DFT results

LiSeAsS [Cm], -0.5% biaxial strain in the (100) plane by SCAN → atomic volume 20.3 Å³ per atom
NiIr<sub>2</sub>Cu<sub>3</sub> [Pmmm, #47] by rMS-RPBEl → calculated bandgap energy 0.00 eV
Rb<sub>3</sub>ErV<sub>2</sub>O<sub>8</sub> [P-3m1, #164] by mBEEF (remark: not the ground state; doubtful: it includes the strain energy of another functional's geometry) → ΔH<sub>f</sub> -2.82 eV atom⁻¹
ordered CuBS<sub>0.5</sub>Se<sub>1.5</sub> [P1, #1] by HSEsol → calculated E<sub>g</sub>^dir 2.331 eV